Computed values

| Compound | Space group | Method | Remark | top zone-centre optical mode [1/cm] |
|---|---|---|---|---|
| orthorhombic ZnAl2S2Se2 | Cmm2, orthorhombic | DFT-LDA | without LO-TO splitting | 444 |